Computed values

compound; space group; system; functional; result
Li3Sc5Te8; R-3m; (01-12) surface; r²SCAN+rVV10; γ_surf 0.49 J/m2
Sc3PbB; Pm-3m; -; r²SCAN+rVV10; calculated bandgap 0.00 eV